DFT results

At the hybrid DFT (HSE06) level, H interstitial in amorphous Sn-Zn-O (Sn:Zn = 1:2) (154-atom model no. 2, E$_F$ = E$_{CBM}$, chemical potential from ½H$_2$) (remark: a learned potential made the glass; the activation energy is too high, to judge by measurements on In-Ga-Zn oxides) shows a formation plus migration energy for long-range diffusion, from the lowest-energy site, charge state +1 of 0.08 eV.
At the HISS level, H interstitial in amorphous In-Ga-Zn-O (In:Ga:Zn = 5:1:6) (162-atom model no. 5, E$_F$ = E$_{CBM}$, chemical potential from ½H$_2$) (remark: a learned potential made the glass; the activation energy is too high, to judge by measurements) shows a formation plus migration energy for long-range diffusion, from the lowest-energy site, charge state +1 of 0.38 eV.
At the DD-PBE0 level, H interstitial in amorphous In-Ga-Zn-O (In:Ga:Zn = 3:1:1) (168-atom model no. 3, E$_F$ = E$_{CBM}$, chemical potential from ½H$_2$) (remark: a learned potential made the glass; the activation energy is too high, to judge by measurements; corrected for the glass's own relaxation) shows a formation plus migration energy for long-range diffusion, from the lowest-energy site, charge state +1 of 0.33 eV.